## Hf2Ti3VIn2C2 (Fmmm)
DFT (r2SCAN) results
average distance from V to its 2 nearest neighbors: 2.010 Å

## zinc metavanadate (C2)
DFT-PBEsol results
average distance from V to its 2 nearest neighbors: 1.655 Å